Simulation summary

formula, system, method, remark, isotropic HFCC of ²⁹Si [MHz], axial spin-dipolar term b of the ²⁹Si A-tensor (A∥ = a_iso + 2b) [MHz]
Si, "carbon–boron defect pair (C_i–B_Si), charge 0, spin 1/2, about C2v symmetry, nucleus: Si with 4 Si at 2.34 to 2.36 Å, 3.37 Å from the atom with the most spin, mean of 4 alike", HSE, the isotropic part lacks core polarization, -30.5, -3.00